Calculated properties

We ran r²SCAN+rVV10 on the (001) surface of Cu2InGaTe4 [I-42m] (ending in half a plane of Cu over 2 Te) and found that its surface energy γ is 0.4 J/m^2.

When the SnPtTh (100) surface [F-43m, cubic] (terminated by a half layer of Pt, with ThSn beneath) is calculated with DFT (r2SCAN), the surface energy γ is 1.3 J/m^2.

When the TiHf2S6 (20-1) surface [C2/m, monoclinic] (terminated by 3 S, with Hf2Ti beneath) is calculated with r²SCAN+rVV10, the surface energy γ is 0.2 J/m^2.

When the MoVCrO7 (010) surface [P-1, triclinic] (O-terminated, with CrO2 beneath) is calculated with r²SCAN+U, the surface energy γ is 0.4 J/m^2.

When the cementite-type Cr3C (010) surface (Cr-terminated, with CrC beneath) is calculated with DFT (r2SCAN), the surface energy γ is 2.6 J/m^2.

We ran DFT (r2SCAN) on the Al4Nb2Sc (101) surface [I4/mmm, tetragonal] (terminated by a half layer of Sc, with Nb beneath) and found that its surface energy γ is 1.9 J/m^2.

When the β-germanium diselenide (012) surface [P21/c, monoclinic] (terminated by Se (out of GeSe), with Ge, 2 Se (out of GeSe3), 2 Se, Se, 2 Ge, GeSe (out of GeSe3), Se, GeSe2, Ge (out of GeSe) and Se beneath) is calculated with r²SCAN+rVV10, the surface energy γ is 0.2 J/m^2.

When the CoNiBi2O6 (10-1) surface [P21/c, monoclinic] (terminated by 2 O, with O beneath) is calculated with DFT (r2SCAN), the surface energy γ is 0.9 J/m^2.

We ran DFT (r2SCAN) on the ZrHf2N (010) surface [Cmmm, orthorhombic] (Hf-terminated, with ZrN beneath) and found that its surface energy γ is 2.6 J/m^2.

When the AlSiSe3 (0001) surface [P-31m, trigonal] (terminated by 3 Se, with Si beneath) is calculated with r²SCAN+rVV10, the surface energy γ is 0.1 J/m^2.

When the Hg2SeS (11-20) surface [P3m1, trigonal] (Hg2SeS-terminated, with Hg2SeS beneath) is calculated with r²SCAN+rVV10, the surface energy γ is 0.2 J/m^2.

When the (041) surface of zirconium pentatelluride (ZrTe5) [Cmcm, orthorhombic] (terminated by Te (out of 3 Te), with Te, Zr, Te, 3 Te, 2 Te (out of 3 Te) and Te beneath) is calculated with r²SCAN+rVV10, the surface energy γ is 0.3 J/m^2.

We ran DFT (r2SCAN) on the AgPdS2O8 (101) surface [C2/m, monoclinic] (terminated by 4 O, with S beneath) and found that its surface energy γ is 0.3 J/m^2.

We ran DFT (r2SCAN) on the TaMg2N3 (111) surface [C2/m, monoclinic] (MgTaN2-terminated, with N beneath) and found that its surface energy γ is 1.8 J/m^2.

When the (010) surface of Mn3Fe4V6O24 [P-1] (ending in O (out of FeO3) over FeO2 (out of FeO3) and V) is calculated with r²SCAN+U, the surface energy γ is 0.6 J/m^2.

When the (110) surface of BaRuZn2Ga [P4/mmm] (ending in half a plane of Zn over BaRuGa) is calculated with DFT (r2SCAN), the surface energy γ is 1.1 J/m^2.

We ran r²SCAN+rVV10 on the C20H24N2O14Rb2 (1-11) surface [P-1, triclinic] (terminated by H (out of HO2), with O (out of HO), a half layer of H, HO, H (out of HO), 2 O (out of HO2) and H beneath) and found that its surface energy γ is 0.2 J/m^2.

When the Fe2Ba2N3 (010) surface [Cmce, orthorhombic] (terminated by a half layer of N, with Ba beneath) is calculated with DFT (r2SCAN), the surface energy γ is 0.8 J/m^2.

We ran DFT (r2SCAN) on the (11-20) surface of In2(CN2)3 [R-3c] (ending in CN4 over 2 C) and found that its surface energy γ is 0.6 J/m^2.

We ran r²SCAN+rVV10 on the (112) surface of In2SbP [P-4m2] (ending in In over SbP) and found that its surface energy γ is 0.6 J/m^2.

We ran DFT (r2SCAN) on the (101) surface of niobium dioxide (NbO2) [I41/amd, tetragonal] (O-terminated, with NbO beneath) and found that its surface energy γ is 0.9 J/m^2.

We ran DFT (r2SCAN) on the MgCaBa4 (100) surface [P4/mmm, tetragonal] (terminated by a half layer of Ba2Mg, with Ba2Ca beneath) and found that its surface energy γ is 0.5 J/m^2.

We ran DFT (r2SCAN) on the (111) surface of Zr2TiAl [Fm-3m] (ending in half a plane of Ti over Zr) and found that its surface energy γ is 1.9 J/m^2.

We ran DFT (r2SCAN) on the body-centered cubic sodium (110) surface (Na-terminated, with Na beneath) and found that its surface energy γ is 0.2 J/m^2. When Na (Im-3m) is measured, the mean surface energy is 0.28 J/m².